Calculated properties

GGA-PBEsol gives orthorhombic TaNbFe (Imma, orthorhombic) an average volume per atom of 15.2 A^3/atom.
AM05 predicts that monoclinic In2GaAlAs4 (Pm, monoclinic) has an average volume per atom of 25.6 A^3/atom.
r²SCAN gives monoclinic Cu4Hg2SiGeS8 (Pm, monoclinic) (+1% strain along [100], no Poisson relaxation) a calculated energy band gap of 0.51 eV.
GGA-PBEsol predicts that tetragonal PtNi3Si2 (P4mm, tetragonal) has an incompressibility of 221 GPa.
PET-OMat-S (machine-learned potential) predicts that rhombohedral CoIr3Sb4Te4 (R3, rhombohedral) (remark: without LO-TO splitting) has a top zone-centre optical mode of 230 1/cm.
r²SCAN predicts that orthorhombic MgZnTe2 (Pmc2_1, orthorhombic) ((100) plane strained biaxially by +2.4%) has a unit-cell parameter a of 4.347 Å, a length of lattice vector b of 7.912 Å, a lattice parameter c of 7.469 Å, a density ρ of 4.458 g/cm3, an average nearest-neighbor distance of 2.713 Å and a shortest Mg nearest-neighbour distance of 2.799 Å.
r²SCAN gives rhombohedral InGa3Al3Sb7 (R3m, rhombohedral) a ΔHf of -0.23 eV/atom.
GGA-PBEsol predicts that rhombohedral LiPbNO (R3m, rhombohedral) (remark: without LO-TO splitting) has a top zone-centre optical mode of 549 1/cm.
r²SCAN-L gives hexagonal WHf3Te8 (P-6m2, hexagonal) (remark: doubtful: it includes the strain energy of another functional's geometry) a ΔHf of -0.59 eV/atom.
HISS gives tetragonal NbWRu6Si4 (I4/mmm, tetragonal) (+1% strain along [001], no Poisson relaxation) a calculated energy band gap of 0.00 eV.
GGA-PBEsol predicts that trigonal Sc2InAl3N6 (P-3m1, trigonal) has an average volume per atom of 10.0 A^3/atom.
MACE-MPA-0 (machine-learned potential) gives tetragonal Pb2GaNbO6 (P4/mmm, tetragonal) a VRH shear modulus G of 73.51 GPa, a Hill-averaged Young's modulus of 191.3 GPa, an elastic constant C11 of 280.0 GPa, an elastic constant C12 of 104.0 GPa, an elastic constant C13 of 110.6 GPa and an elastic constant C33 of 235.9 GPa.